ωB97M-V without VV10//ωB97X-D3(BJ) run on gaseous TaCl2(NH2), name: amidodichlorotantalum (remark: a ground state's spin is unsure; spin-contaminated) finished: dipole moment = 2.53 D
scalar-relativistic r2SCAN run on isolated neutral Mo–Ba atom pair, lowest electronic state found, positive if the Ba end is positive finished: dipole moment (0.35 Å apart) = -4.41 D, dipole moment (0.4 Å apart) = -4.07 D, dipole moment (0.45 Å apart) = -3.55 D, dipole moment (0.5 Å apart) = -3.43 D, dipole moment (0.6 Å apart) = 1.61 D, dipole moment (0.7 Å apart) = -0.71 D
ωB97M-V without VV10//ωB97X-D3(BJ) run on gaseous B(CF3)2, name: bis(trifluoromethyl)boron finished: dipole moment = 1.03 D
ωB97M-V without VV10//ωB97X-D3(BJ) run on gaseous SnMe2F2, name: difluorodimethyltin finished: dipole moment = 4.31 D
PBE0-D3(BJ) run on gaseous AuMe3(C2Me2), C2Me2: 2-butyne finished: dipole moment = 3.07 D, HOMO energy = -6.05 eV, calculated HOMO-LUMO gap = 5.65 eV, zero-point energy = 512.0 kJ/mol, standard entropy at 298 K = 491 J/(mol K), harmonic wavenumber of the strongest infrared band = 3022 cm-1
PBE0-D3(BJ) run on gaseous Zr(NMe2)4(thf), thf: tetrahydrofuran finished: dipole moment = 3.73 D, HOMO energy = -5.13 eV, calculated HOMO-LUMO gap = 4.77 eV, zero-point energy = 1164.8 kJ/mol, standard entropy at 298 K = 735 J/(mol K), harmonic wavenumber of the strongest infrared band = 2948 cm-1
ωB97X-D3(BJ) run on gaseous MoHCl4 finished: dipole moment = 0.03 D
ωB97M-V without VV10//ωB97X-D3(BJ) run on gaseous MoH6, name: molybdenum hexahydride finished: dipole moment = 1.69 D
PBE0-D3(BJ) run on gaseous ReF5 finished: dipole moment = 0.00 D, HOMO energy = -8.24 eV, calculated HOMO-LUMO gap = 4.25 eV, zero-point energy = 29.5 kJ/mol, standard entropy at 298 K = 361 J/(mol K), harmonic wavenumber of the strongest infrared band = 661 cm-1
ωB97M-V without VV10//ωB97X-D3(BJ) run on gaseous SiMe2(NiPr2), name: (diisopropylamido)dimethylsilicon finished: dipole moment = 1.15 D
PBE0-D3(BJ) run on gaseous BiH2(CF3) finished: dipole moment = 2.75 D, HOMO energy = -8.08 eV, calculated HOMO-LUMO gap = 6.88 eV, zero-point energy = 68.3 kJ/mol, standard entropy at 298 K = 350 J/(mol K), harmonic wavenumber of the strongest infrared band = 1122 cm-1
ωB97M-V without VV10//ωB97X-D3(BJ) run on gaseous NS, name: nitrogen monosulfide finished: dipole moment = 1.90 D
ωB97M-V without VV10//ωB97X-D3(BJ) run on gaseous InCl2I, name: dichloroiodoindium finished: dipole moment = 1.33 D
rev-vdW-DF2 run on gaseous Al(C9H19N)(C3HF6O)3 (C9H19N has SMILES CC1(C)CCCC(C)(C)N1, C3HF6O has SMILES [O-]C(C(F)(F)F)C(F)(F)F), from the crystal with space group P21/c, 4 formula units per primitive cell, hypothetical packing copied from the In analogue finished: dipole moment = 8.32 D, mean Al-O bond length = 1.742 Å, mean Al-N bond length = 2.014 Å
ωB97M-V without VV10//ωB97X-D3(BJ) run on gaseous TiCpF3, name: (cyclopentadienyl)trifluorotitanium finished: dipole moment = 3.81 D
PBE0-D3(BJ) run on gaseous [AlMeCl2]2 finished: dipole moment = 0.07 D, HOMO energy = -8.65 eV, calculated HOMO-LUMO gap = 7.99 eV, zero-point energy = 208.0 kJ/mol, standard entropy at 298 K = 493 J/(mol K), harmonic wavenumber of the strongest infrared band = 490 cm-1
ωB97M-V without VV10//ωB97X-D3(BJ) run on gaseous Ta(SH), name: (sulfanyl)tantalum (remark: a ground state's spin is unsure) finished: dipole moment = 1.71 D
scalar-relativistic r2SCAN run on isolated neutral Se–Ba atom pair, lowest electronic state found, positive if the Ba end is positive finished: dipole moment (0.3 Å apart) = -1.80 D, dipole moment (0.35 Å apart) = -2.22 D, dipole moment (0.4 Å apart) = -0.55 D, dipole moment (0.45 Å apart) = -1.74 D, dipole moment (0.5 Å apart) = -0.10 D, dipole moment (0.6 Å apart) = 0.51 D
ωB97M-V without VV10//ωB97X-D3(BJ) run on gaseous NClBr2, name: dibromochloroamine finished: dipole moment = 0.61 D, mean static electronic polarizability = 10.5 Å³
PBE0-D3(BJ) run on gaseous Ga(dmae)3, dmae: 2-dimethylaminoethoxo finished: dipole moment = 0.89 D, HOMO energy = -6.10 eV, calculated HOMO-LUMO gap = 5.90 eV, zero-point energy = 1144.4 kJ/mol, standard entropy at 298 K = 659 J/(mol K), harmonic wavenumber of the strongest infrared band = 1157 cm-1
PBE0-D3(BJ) run on gaseous [InH2(OMe)]2 finished: dipole moment = 0.04 D, HOMO energy = -7.55 eV, calculated HOMO-LUMO gap = 6.68 eV, zero-point energy = 285.5 kJ/mol, standard entropy at 298 K = 451 J/(mol K), harmonic wavenumber of the strongest infrared band = 577 cm-1
ωB97X-D3(BJ) run on gaseous RhH(CH2CHCH2)(OH)(CO)2 (remark: a species has a lower, rearranged form) finished: dipole moment = 2.61 D
rev-vdW-DF2 run on gaseous Ti(hmds)(C5H5)Cl2, from the crystal with space group P-1, 2 formula units per primitive cell finished: dipole moment = 3.40 D, mean Ti-Cl bond length = 2.257 Å, mean Ti-N bond length = 1.904 Å, mean Ti-C bond length = 2.400 Å
ωB97M-V without VV10//ωB97X-D3(BJ) run on gaseous tBu, name: tert-butyl radical finished: dipole moment = 0.21 D
PBE0-D3(BJ) run on gaseous Pd(dmamp)2, dmamp: 1-dimethylamino-2-methyl-2-propoxo finished: dipole moment = 0.34 D, HOMO energy = -5.26 eV, calculated HOMO-LUMO gap = 4.89 eV, zero-point energy = 1056.3 kJ/mol, standard entropy at 298 K = 592 J/(mol K), harmonic wavenumber of the strongest infrared band = 3014 cm-1
PBE0-D3(BJ) run on gaseous [Zn(vinyl)2]2 finished: dipole moment = 0.92 D, HOMO energy = -7.31 eV, calculated HOMO-LUMO gap = 5.57 eV, zero-point energy = 440.1 kJ/mol, standard entropy at 298 K = 521 J/(mol K), harmonic wavenumber of the strongest infrared band = 1002 cm-1
PBE0-D3(BJ) run on gaseous Co(acac)(CO)2, acac: acetylacetonato (remark: a ground state's spin is unsure) finished: dipole moment = 2.06 D, HOMO energy = -6.40 eV, calculated HOMO-LUMO gap = 4.74 eV, zero-point energy = 336.7 kJ/mol, standard entropy at 298 K = 507 J/(mol K), harmonic wavenumber of the strongest infrared band = 2114 cm-1
scalar-relativistic r2SCAN run on an isolated pair of neutral Ni and Ga atoms, lowest electronic state found, positive if the Ga end is positive finished: dipole moment (2 Å apart) = 0.01 D
scalar-relativistic r2SCAN run on isolated neutral Kr–Pt atom pair, lowest electronic state found, positive if the Pt end is positive finished: dipole moment (1.4 Å apart) = 0.92 D, dipole moment (1.5 Å apart) = 0.74 D, dipole moment (1.6 Å apart) = 0.47 D, dipole moment (1.8 Å apart) = -0.14 D, dipole moment (2 Å apart) = -0.67 D, dipole moment (2.2 Å apart) = -1.01 D
ωB97M-V without VV10//ωB97X-D3(BJ) run on gaseous Pt(CO)2(NH3), name: amminedicarbonylplatinum finished: dipole moment = 5.70 D
ωB97M-V without VV10//ωB97X-D3(BJ) run on gaseous ZrI3, name: zirconium triiodide finished: dipole moment = 0.02 D
scalar-relativistic r2SCAN run on isolated neutral Xe–Lu atom pair, lowest electronic state found, positive if the Lu end is positive finished: dipole moment (2.6 Å apart) = -2.95 D, dipole moment (2.8 Å apart) = -2.66 D, dipole moment (3 Å apart) = -2.27 D, dipole moment (3.25 Å apart) = -1.74 D, dipole moment (3.5 Å apart) = -1.26 D, dipole moment (3.75 Å apart) = -0.85 D